Computed values

Pd<sub>2</sub>AgSb (palladium silver antimonide) (space group Fm-3m) was studied in r2SCAN meta-GGA, where its volume-normalised absorption cross-section of a small spherical particle in water over 400–700 nm equals 20 μm²/μm³ and its volume-normalised absorption cross-section of a small spherical particle in water over 700–1350 nm equals 7.7 μm²/μm³.
Within r2SCAN meta-GGA, the Mg-Ag-Sn compound MgAgSn<sub>2</sub> (space group P4/mmm) is found to have a volume-normalised absorption cross-section of a small spherical particle in water over 400–700 nm of 9.8 μm²/μm³ and a volume-normalised absorption cross-section of a small spherical particle in water over 700–1350 nm of 2.9 μm²/μm³.
Within r2SCAN meta-GGA, the Nd-Co-Al compound Nd<sub>2</sub>Co<sub>2</sub>Al (space group Immm) is found to have a volume-normalised absorption cross-section of a small spherical particle in water over 400–700 nm of 16 μm²/μm³ and a volume-normalised absorption cross-section of a small spherical particle in water over 700–1350 nm of 4.6 μm²/μm³.
SrPd<sub>3</sub>Sb (strontium palladium antimonide) (space group Imma) was studied in r2SCAN meta-GGA, where its volume-normalised absorption cross-section of a small spherical particle in water over 400–700 nm equals 19 μm²/μm³ and its volume-normalised absorption cross-section of a small spherical particle in water over 700–1350 nm equals 7.2 μm²/μm³.
BaCu2Zn (space group R3m) was studied in r2SCAN meta-GGA, where its volume-normalised absorption cross-section of a small spherical particle in water over 400–700 nm equals 28 μm²/μm³ and its volume-normalised absorption cross-section of a small spherical particle in water over 700–1350 nm equals 5.9 μm²/μm³.
Within r2SCAN meta-GGA, the Ag-Au-Ga compound Ag<sub>4</sub>AuGa<sub>3</sub> (space group I4/mmm) is found to have a volume-normalised absorption cross-section of a small spherical particle in water over 400–700 nm of 13 μm²/μm³ and a volume-normalised absorption cross-section of a small spherical particle in water over 700–1350 nm of 1.9 μm²/μm³.
ordered SnTe<sub>0.5</sub>Se<sub>0.25</sub>S<sub>0.25</sub> (space group P2/m) was studied in r²SCAN+rVV10, where its volume-normalised absorption cross-section of a small spherical particle in water over 400–700 nm equals 8.4 μm²/μm³ and its volume-normalised absorption cross-section of a small spherical particle in water over 700–1350 nm equals 1.7 μm²/μm³.
Within r2SCAN meta-GGA, YAuSi (space group Pmmm) is found to have a volume-normalised absorption cross-section of a small spherical particle in water over 400–700 nm of 16 μm²/μm³ and a volume-normalised absorption cross-section of a small spherical particle in water over 700–1350 nm of 8.4 μm²/μm³.
Within r2SCAN meta-GGA, the Y-Ru-Ag compound Y<sub>2</sub>RuAg (space group Fm-3m) is found to have a volume-normalised absorption cross-section of a small spherical particle in water over 400–700 nm of 21 μm²/μm³ and a volume-normalised absorption cross-section of a small spherical particle in water over 700–1350 nm of 5.7 μm²/μm³.
Within r2SCAN meta-GGA, the Sc-Cu-Zn compound ScCu<sub>2</sub>Zn<sub>9</sub> (space group P6/mmm) is found to have a volume-normalised absorption cross-section of a small spherical particle in water over 400–700 nm of 10 μm²/μm³ and a volume-normalised absorption cross-section of a small spherical particle in water over 700–1350 nm of 3.5 μm²/μm³.
NdAu3Al7 (space group R-3c) was studied in r2SCAN meta-GGA, where its volume-normalised absorption cross-section of a small spherical particle in water over 400–700 nm equals 10 μm²/μm³ and its volume-normalised absorption cross-section of a small spherical particle in water over 700–1350 nm equals 3.3 μm²/μm³.
Within r2SCAN meta-GGA, the Y-Pd-Ag compound YPd<sub>2</sub>Ag (space group P4/mmm) is found to have a volume-normalised absorption cross-section of a small spherical particle in water over 400–700 nm of 14 μm²/μm³ and a volume-normalised absorption cross-section of a small spherical particle in water over 700–1350 nm of 3.9 μm²/μm³.